According to r²SCAN, Au_i diffusion in TaB2 in P6/mmm, No. 191 has a Q_B(Au, TS) from Bader charge analysis of -0.66 e, an Au magnetic moment at the saddle point of 0 μ_B, a relaxation volume ΔV_rel at the transition state of 32.1 Å³, a d_min(Au-B) at the TS of 2.34 angstrom and a d_min(Au-Ta) at the TS of 2.52 angstrom.

According to r²SCAN, Au migration by the vacancy mechanism in Os in P63/mmc (on Os's site, paired with a vacancy of Os) has a gold Bader net charge in the minimum-energy state of -0.38 e, a magnetic moment of the gold atom in the minimum-energy configuration of 0 μ_B, a defect-induced volume change upon relaxation, lowest-energy state of -1.6 Å³ and a d_min(Au-Os) in the lowest-energy configuration of 2.68 angstrom.